Computed values

amorphous InGaZnO4 of low density (5.24 g/cm³), Ga atom (bonded to 4 O; 3.96 Å from the defect) at interstitial H (charge -1; as a hydroxyl; nearest metals Ga at 2.5 Å, In at 2.6 Å, Zn at 2.8 Å, In at 3.0 Å and In at 3.1 Å) / LAK on r²SCAN geometries (remark: such values missed their lab check; a learned potential made the glass; metals trap two of the electrons, and in HSE06 such forms are almost never as stable as charge +1) / C_Q(⁷¹Ga): -14.2 MHz